DFT results

[DFT-HSE06] CsSbXeCl6 [F-43m]: computed least direct gap = 3.35 eV
[DFT-PBE] AgBiS2 [R-3m]: computed least direct gap = 1.22 eV
[r2SCAN+rVV10] FeCrO2(OH)2 [Pm]: computed least direct gap = 1.17 eV
[r2SCAN+rVV10] BeHPO4·6H2O [P1]: computed least direct gap = 5.71 eV